Calculated properties

When BaMgTiSe4 in P4/nbm is calculated with RS-DDH, the computed band gap Eg is 3.35 eV.
We ran r2SCAN meta-GGA on GdAgO in P4/nmm and found that its elastic constant C13 is 45.01 GPa, its elastic constant C33 is 102.5 GPa, its elastic constant C44 is 15.23 GPa, its largest local spin magnetic moment μ_spin is 6.840 Bohr magnetons, its isotropic Poisson ratio (VRH) is 0.323 and its polycrystalline longitudinal elastic wave velocity vl is 3.698 km/s.
We ran PET-MAD-S 1.6 (machine-learned potential) on Ti6PdIn in Pm-3 and found that its V/N is 16.9 Å³/atom.
When YTlSe3 in R3m is calculated with HSE06+D3(BJ), the computed band gap Eg is 0.96 eV.